We ran PBEsol on r²SCAN geometries on Zr on Ru's site in amorphous Ru50Zr50 (mean over sites) (remark: the same calculation in r2SCAN missed its lab check; a learned potential made the glass; only 1 site gave a value; sites were chosen for an easy hop of the host's atom) and found that its Q − Q_self for the vacancy hop, with Ru as the self-diffusing atom (barrier difference less binding) is -0.38 eV.